Calculated properties

DFT-PBEsol run on WMo2Al8 (space group C2/m), (100) surface, 9.0 Å film finished: density of states within about 0.2 eV of the Fermi level = 0.620 states/eV per atom
hybrid DFT (HSE06) run on Sr7Ca3 (space group P-1), (100) surface, 11.1 Å film (remark: doubtful) finished: density of states within about 0.2 eV of the Fermi level = 1.125 states/eV per atom
DFT (LDA) run on Al3MoTi2, (100) slab, ~8 Å thick, indexed on the ordered crystal's axes finished: density of states within about 0.2 eV of the Fermi level = 0.608 states/eV per atom
DFT-PBEsol run on cubic Al2NiRh (space group Fm-3m, cubic) finished: density of states within about 0.2 eV of the Fermi level = 0.599 states/eV per atom, mean Fermi velocity = 4.930 10⁵ m/s
DFT (r2SCAN) run on tetragonal GeNbSc (space group I4/mmm, tetragonal), (001) slab, slab thickness = 14.8 Å finished: density of states within about 0.2 eV of the Fermi level = 0.792 states/eV per atom
DFT-PBEsol run on orthorhombic NbO4V (space group Cmm2, orthorhombic), (100) slab, slab thickness = 9.9 Å finished: density of states within about 0.2 eV of the Fermi level = 0.414 states/eV per atom, spin polarisation near the Fermi level = 37.08 %, largest spin moment on one atom = 1.573 μB
r²SCAN+rVV10 run on monoclinic GeNiY2 (space group P2_1/m, monoclinic), (010) slab, slab thickness = 8.2 Å finished: density of states within about 0.2 eV of the Fermi level = 0.422 states/eV per atom
hybrid DFT (HSE06) run on trigonal Au2Pt (space group P-3m1, trigonal), (11-20) slab, slab thickness = 7.1 Å finished: density of states within about 0.2 eV of the Fermi level = 0.315 states/eV per atom
hybrid DFT (HSE06) run on InLaPdPt, (10-10) slab, ~8 Å thick finished: density of states within about 0.2 eV of the Fermi level = 0.499 states/eV per atom
r²SCAN+rVV10 run on tetragonal Pd3Ti (space group I4/mmm, tetragonal), (100) slab, slab thickness = 7.7 Å finished: density of states within about 0.2 eV of the Fermi level = 0.570 states/eV per atom
DFT (r2SCAN) run on anti-rutile dititanium nitride, (110) slab, slab thickness = 6.9 Å finished: density of states within about 0.2 eV of the Fermi level = 0.785 states/eV per atom
hybrid DFT (HSE06) run on AuCuMgY, (110) slab, ~7 Å thick, outermost Au replaced by Ag (remark: doubtful) finished: density of states within about 0.2 eV of the Fermi level = 0.445 states/eV per atom